First-principles data

## monoclinic zirconium dioxide, Ge replacing Zr adjacent to Ge replacing Zr ($\mathrm{Ge_{Zr}}$–$\mathrm{Ge_{Zr}}$), charge +1, spin 1/2, about Ci symmetry, nucleus: Zr with 7 O at 2.03 to 2.44 Å, 3.92 Å from the atom with the most spin, mean of 2 alike
PBEsol on HSE06 geometries results
remark: the isotropic part lacks core polarization
Zr-91 spin-dipolar hyperfine constant A$_{dip}$ (A∥ = A$_{iso}$ + 2A_dip): -0.49 MHz

## HfZrO4 (Pc), Sc on Hf's site next to Ta on Hf's site, polar orthorhombic phase, Hf and Zr in alternate (001) planes, charge +1, spin 1/2, about C1 symmetry, nucleus: Zr with 7 O at 2.02 to 2.27 Å, 2.27 Å from the atom with the most spin
DD-PBE0 on HSE06 geometries results
remark: the isotropic part lacks core polarization
Zr-91 spin-dipolar hyperfine constant A$_{dip}$ (A∥ = A$_{iso}$ + 2A_dip): 0.39 MHz